Calculated properties

## SrPtPd2As (C2/m), La substituting for Sr, 1 in 6
r2SCAN results
substitution energy: -1.05 eV